Simulation summary

NbW₃Pt₂Al₆ in R3m, rhombohedral by AM05 (remark: doubtful: it includes the strain energy of another functional's geometry) -> E_mix (ref. W₂PtAl₃ and Nb₂PtAl₃, both R3̄m) -15.98 meV per atom